Simulation summary

| crystal | symmetry | case | functional | remark | result |
|---|---|---|---|---|---|
| Fr5Br4I | Immm | (100)-oriented surface, t_film = 7.9 Å | DFT (r2SCAN) | - | calculated bandgap 3.8 eV |
| Au2Y2Si3 | P2_1/m | neutral Au-on-Si antisite defect (Au_Si) (3-fold site), supercell of 28 atoms | DFT-PBEsol | - | electronic density of states near the Fermi level (within about 0.4 eV) 0.287 states/eV per atom |
| GaTi2C MAX phase | P6_3/mmc | W-on-Ga substitution (W_Ga), 1/8 substitution | optPBE-vdW | doubtful: it includes the strain energy of another functional's geometry | substitutional energy 2.8 eV |
| pyrite CoS2 | - | neutral Co-on-S antisite defect (Co_S), supercell of 24 atoms | DFT-PBEsol | - | electronic density of states near the Fermi level (within about 0.4 eV) 0.657 states/eV per atom; spin polarisation near the Fermi level 9.94 %; net μ_spin per cell 5.67 μ_B; maximum site-projected spin moment 1.404 μ_B |